DFT results

When a Ga atom (bonded to 4 O; 2.83 Å from the defect) at interstitial H (charge -1; as H on metal; nearest metals Ga at 1.6 Å, Zn at 2.0 Å, Ga at 2.8 Å, In at 3.0 Å and Ga at 3.3 Å) in amorphous InGaZnO4 is calculated with r2SCAN (remark: not checked against measurements; a learned potential made the glass; usually not the lowest form at this charge; includes a lasting rearrangement of the glass; without the cell's charged background, about 0.2 eV higher per unit of positive charge; with the core hole its sign may differ), the ΔE<sub>B</sub>(Ga 1s, initial state) with respect to the pristine-film Ga average is 0.51 eV and the ΔE<sub>B</sub>(Ga 1s, initial state) with respect to the same site in the defect-free cell is 0.44 eV.